First-principles data

TaTiSr2O6 (Fm-3m) was studied in r2SCAN, where its photon-energy span of the optically clear window above the lowest-lying plasmon mode equals 2.98 eV, its width of the hyperbolic energy window equals 0.00 eV, its chroma C* equals 19, its lightness L* equals 24, its CIELAB red–green component equals -8 and its b* value equals -17.